First-principles data

r2SCAN+rVV10 run on tetragonal GeO₂ (100)/tetragonal SnO₂ (110) stack finished: separation work = 1.21 J/m^2, shortest film–substrate distance = 1.81 angstrom, dipole-induced potential shift at the interface = 0.602 eV
r2SCAN+rVV10 run on Cr (110)/ζ-Fe2N-structured Mo₂C (111) interface finished: ideal work of separation (W_sep) = 3.57 J/m^2, work of adhesion W_ad (at most 2γ_metal) = 3.57 J/m^2, wetting angle = 82.0 deg, interfacial separation = 1.22 angstrom
r2SCAN+rVV10 run on P-421c Pd4S(100) on P63/mcm Zr5Si3(10-10) finished: separation work = 4.82 J/m^2, shortest film–substrate distance = 2.33 angstrom, contact potential difference = 1.41 eV
r2SCAN+rVV10 run on monoclinic MoO₂ (010)/cubic SrTe (100) stack (remark: this method failed a lab check: work of separation) finished: separation work = 0.673 J/m^2
r2SCAN+rVV10 run on cubic BaO (100)/monoclinic Ba₂TiO₄ (001) stack finished: separation work = 0.616 J/m^2, shortest film–substrate distance = 2.57 angstrom, dipole-induced potential shift at the interface = 0.198 eV
r2SCAN+rVV10 run on cubic Si (100)/tetragonal CuBSe₂ (101) stack finished: separation work = 1.51 J/m^2, shortest film–substrate distance = 2.21 angstrom, dipole-induced potential shift at the interface = 0.399 eV
r2SCAN+rVV10 run on bilayer PdAsS (remark: this method failed a lab check: work of separation) finished: interfacial work of separation = 0.451 J/m^2
r2SCAN+rVV10 run on cubic KMgF₃ (100)/rhombohedral NaLuS₂ (10-14) stack finished: separation work = 0.864 J/m^2, shortest film–substrate distance = 2.52 angstrom, dipole-induced potential shift at the interface = -0.508 eV